{"formula": "triclinic CuRbSb₂Cl₈", "sg": "P1̄, No. 2", "xc": "r²SCAN+rVV10", "mean Bader charge (Rb) [e]": 0.88, "mean Bader charge (Cu) [e]": 0.62, "mean Bader charge (Sb) [e]": 1.69, "mean Bader charge (Cl) [e]": -0.61}
{"formula": "Sc4PtCu2Ag", "sg": "R-3m", "xc": "DFT-r2SCAN", "permittivity at 633 nm (ε1)": -4.4, "permittivity at 633 nm (ε2)": 7.1}
{"formula": "MnRuRhSi", "sg": "F-43m", "xc": "DFT-r2SCAN", "bulk modulus [GPa]": 240}
{"formula": "orthorhombic IrZr", "sg": "Pnma, No. 62", "xc": "DFT-r2SCAN", "states at Fermi level with spin-orbit coupling [per eV per atom]": 0.49, "cohesive energy with spin-orbit coupling [eV/atom]": 6.93}
{"formula": "monoclinic SnPt₃Sb₅", "sg": "P2/m, No. 10", "case": "Mössbauer signal from 121Sb nuclei", "xc": "DFT-r2SCAN", "mean isomer shift against InSb [mm/s]": -0.26}
{"formula": "tetragonal IrLa₃S₂", "sg": "I4/mmm, No. 139", "xc": "r²SCAN+rVV10", "remark": "metallic, and in good metals electrons carry most of the heat", "bulk over shear modulus": 2.14, "longitudinal sound speed [km/s]": 4.24, "transverse sound speed [km/s]": 2.27, "mean sound speed [km/s]": 2.54, "Debye temperature [K]": 256, "minimum lattice thermal conductivity [W/(m K)]": 0.56}
{"formula": "usovite-type V₂MnCaBa₂F₁₄", "xc": "r²SCAN+U", "magnetic moment [μB/atom]": 0.0}
{"formula": "monoclinic Ga₃V₂Ti₄", "sg": "C2/m, No. 12", "xc": "DFT-r2SCAN", "resistivity times mean free path along worst axis [×10⁻¹⁶ Ω m²]": 44.7}
{"formula": "orthorhombic CuGdSrTe₃", "sg": "Cmcm, No. 63", "case": "Mössbauer signal from 155Gd nuclei", "xc": "r²SCAN+rVV10", "isomer shift against a source in SmPd3 (Gd) [mm/s]": 0.57, "quadrupole coupling (Gd) [mm/s]": -0.47, "field gradient Vzz (Gd) [×10²¹ V/m²]": -1.07, "field gradient's asymmetry (Gd)": 0.48}
{"formula": "orthorhombic Zn₂La₃Ca", "sg": "Pmc2₁, No. 26", "xc": "DFT-r2SCAN", "mean Bader basin volume (Ca) [Å³]": 17.3, "mean Bader basin volume (La) [Å³]": 29.6, "mean Bader basin volume (Zn) [Å³]": 36.3}
{"formula": "monoclinic AlInCa₂F₈", "sg": "P2/m, No. 10", "xc": "r²SCAN shifted to the HSE06 gap", "refractive index at 589 nm (at 12° from c)": 1.60, "refractive index at 589 nm (along b)": 1.62, "refractive index at 589 nm (at 13° from a)": 1.73}
{"formula": "Sr2Pd3Sn4Ge", "sg": "P-4m2", "xc": "DFT-r2SCAN", "electrons per atom (filled shells, Ge 4s)": 1.5, "band centre from the Fermi level (filled shells, Ge 4s) [eV]": -8.40, "electrons per atom (filled shells, Ge 4p)": 2.8, "band centre from the Fermi level (filled shells, Ge 4p) [eV]": -3.62}
{"formula": "CaCrO(AsO4)", "sg": "C2/c", "xc": "r²SCAN+U", "remark": "elastically unstable", "elastic constant (C11) [GPa]": 183, "elastic constant (C12) [GPa]": 70.8, "elastic constant (C13) [GPa]": 54.0, "elastic constant (C22) [GPa]": 266, "elastic constant (C23) [GPa]": 83.1, "elastic constant (C33) [GPa]": 215}
{"formula": "triclinic Cu₂Li₃HP₄O₁₄", "sg": "P1̄, No. 2", "xc": "r²SCAN+U", "quadrupole coupling size (H) [MHz]": 0.040, "highest NQR line (H) [MHz]": 0.038}
{"formula": "orthorhombic InAgLa₂", "sg": "Pmm2, No. 25", "xc": "DFT-r2SCAN", "states at the Fermi level [per eV per atom]": 1.00}
{"formula": "tetragonal Rh₄La₂GeP₃", "sg": "P4̄m2, No. 115", "xc": "DFT-r2SCAN", "field gradient Vzz (La) [×10²¹ V/m²]": -2.98, "field gradient's asymmetry (La)": 0.44, "quadrupole coupling size (La) [MHz]": 14.9, "highest NQR line (La) [MHz]": 3.12, "field gradient Vzz (Ge) [×10²¹ V/m²]": -10.7, "field gradient's asymmetry (Ge)": 0.00}
{"formula": "PdAu2Zn4", "sg": "Cmmm", "xc": "DFT-r2SCAN", "nearest neighbours (Au–Zn) [Å]": 2.63, "nearest neighbours (Pd–Zn) [Å]": 2.65}
{"formula": "ZrSi2", "sg": "Cmcm", "xc": "DFT-r2SCAN", "mean Bader basin volume (Zr) [Å³]": 13.7, "mean Bader basin volume (Si) [Å³]": 18.3}
{"formula": "rhombohedral SnRh₃Sr₂", "sg": "R3̄m, No. 166", "xc": "DFT-r2SCAN", "remark": "metallic, and in good metals electrons carry most of the heat", "electronic thermal conductivity by Wiedemann Franz at 300 K [W/(m K)]": 22, "bulk over shear modulus": 2.34, "longitudinal sound speed [km/s]": 4.40, "transverse sound speed [km/s]": 2.29, "mean sound speed [km/s]": 2.57, "Debye temperature [K]": 279, "minimum lattice thermal conductivity [W/(m K)]": 0.67}
{"formula": "triclinic C₁₇H₁₂ClN₃O₅", "sg": "P1̄, No. 2", "xc": "r²SCAN+rVV10", "distance to the next valence band [eV]": 0.00}
{"formula": "orthorhombic SrAs₃F₁₅", "sg": "P2₁2₁2₁, No. 19", "xc": "r²SCAN shifted to the HSE06 gap", "refractive index at 589 nm (along a)": 1.41, "refractive index at 589 nm (along b)": 1.41, "refractive index at 589 nm (along c)": 1.40}
{"formula": "cubic BiK₂RbSe₃", "sg": "P2₁3, No. 198", "xc": "r²SCAN+rVV10 shifted to the HSE06 gap", "refractive index at long wavelengths": 2.20, "electronic permittivity": 4.84, "refractive index at 589 nm": 2.39, "Abbe number": 6.9, "onset of direct absorption at 1 per μm [eV]": 3.00, "calculated onset above band gap [eV]": 0.01}
{"formula": "SrCa7Mn8O21", "sg": "P1", "xc": "r²SCAN+U", "magnetic moment [μB/atom]": 0.8}
{"formula": "Sr3Rh2", "sg": "Cmmm", "xc": "DFT-r2SCAN", "log moment slope with log volume": -0.32, "hydrostatic bulk modulus [GPa]": 32.1}